Computed values

compound & space group & system & functional & result \\
\hline
O8 Ti3 Zn2 & P4_332, no. 212 & paired Ti-on-Zn and Zn-on-Ti antisites, charge: 0 & DFT-r2SCAN & energy to exchange two nearby atoms 1.37 eV \\
O14 P4 Sr1 V2 & P-1, no. 2 & - & r²SCAN+U & computed band gap 1.57 eV \\
F2 Fe1 O2 Sb1 & C2/c, no. 15 & (301) surface plane, terminated by F2 Fe1 O2 Sb1 over F2 Fe1 O2 Sb1, from the bulk band edges & DFT-HSE06 & ionization potential 7.52 eV \\
Hf5N2 & C2/c & (331) surface, ending in half a plane of Hf5N2 over Hf5N2 & DFT-r2SCAN & surface energy 2.42 J/m² \\